Simulation summary

formula & space group & case & lab value & method & remark & result \\
\hline
CHfNTi & P4/mmm, #123 & - & - & DFT (PBE) & - & a 3.182 Å; c 4.409 Å; mass per unit volume 9.385 g/cm³; ⟨d$_{NN}$⟩ 2.205 Å; shortest interatomic distance 2.205 Å \\
Mo$_3$N$_4$V & P$\bar{3}$m1, #164 & substitutional F on the N site (F$_{N}$) (next to 6 Mo), doped with 25% fluorine and biaxially strained by -1% in the (0001) plane & - & AM05+SOC & - & average DOS within approximately ±0.4 eV of the Fermi level 0.495 states/eV per atom \\
zincochromite (zinc chromite) & - & - & - & DFT (PBE) & not the ground state & maximum local spin moment 3.076 μB \\
orthorhombic cesium lead bromide & Pnma, #62 & - & - & HSE06@PBE & - & calculated E$_g$^dir 3.826 eV \\
NiPd$_2$PtSi$_4$ & P4mm, #99 & substitutional Sb on the Si site (SbSi) (next to 4 Ni, 1 Pd, 1 Pt and 4 Si), doped with 12.5% antimony and biaxially strained by -2.4% in the (001) plane & - & DFT-LDA & - & average DOS within approximately ±0.4 eV of the Fermi level 0.296 states/eV per atom \\
Ga$_2$InN$_3$ & P$\bar{3}$m1, #164 & substitutional Sn on the In site (SnIn), on 1 of 4 sublattice sites & - & rSCAN & - & calculated energy separation between the highest filled and lowest empty states 0.000 eV \\
B4 magnesium oxide & - & (10$\bar{1}$0) slab, 17.2-Å-thick slab & MgO (Fm-3m): electron affinity = 1 eV & r2SCAN meta-GGA & - & electron affinity 2.1 eV \\
Ta3Al5 & P4/mmm & Ga substituting for Al (next to 8 Al and 4 Ta), 1 in 20 & - & DFT (PBEsol) & - & substitution energy 0.1 eV \\